Crystal  Space group  Theory  Result  lab value
SrHf2CoP4  C2/m  DFT-r2SCAN  theoretical density 6.65 g/cc; energy relative to the most stable decomposition products 99 meV per atom; atomisation energy per atom 5.19 eV/atom; N(EF) 0.34 per eV per atom  -
CuMn2F6  C2/m  r2SCAN+U  theoretical density 4.35 g/cc  -
ordered PrMn2Ge0.25Si0.75C  Pm  DFT-PBEsol  theoretical density 7.10 g/cc; energy relative to the most stable decomposition products 51 meV per atom; N(EF) 0.67 per eV per atom  -
cubic FeV2O4  -  r2SCAN+U+rVV10  theoretical density 4.87 g/cc; energy relative to the most stable decomposition products -26 meV per atom  density = 4.89 g/cm³ (spinel, X-ray density)